{"compound": "reduced-density amorphous InGaZnO4 (ρ = 5.53 g cm⁻³)", "system": "O atom (neighbours Ga at 1.83 Å (which has 3 O), In at 2.18 Å (5 O), In at 2.19 Å (5 O); 2.8 Å from the defect) at an O vacancy holding one H (charge 0; as H on metal; the missing O was bonded to 1 In and 2 Ga; nearest metals Ga at 1.6 Å, In at 2.1 Å, Ga at 2.4 Å, In at 3.5 Å and Zn at 3.5 Å)", "method": "DFT-r2SCAN", "remark": "a learned potential made the glass; this form is never the stable one in HSE06", "site-projected s spin magnetisation (PAW sphere) [electrons]": 0.010, "on-site p spin magnetisation within the PAW radius [electrons]": 0.145}